Calculated properties

When a rhenium dopant on a magnesium site in MgO (charge state -1) is calculated with PBEsol, the nearest-neighbor Re–O distance (6 O atoms) is 2.24 Å and the harmonic rhenium–oxygen stretch constant for the 6 closest oxygen atoms is 8.3 eV/Å².